Computed values

Mg-substituted polar orthorhombic ZrO<sub>2</sub> with Mg on 3.12% of cation sites and 1.56% of the O sites vacant to compensate it (epitaxially strained to the (001) plane of the polar phase at +1% biaxial strain, in its own lowest-energy orientation, single Zr<sub>31</sub>MgO<sub>63</sub> SQS) was studied in LDA (remark: not checked against measurements), where its energy relative to the polar orthorhombic Pca2_1 film equals -4.9 meV per formula unit.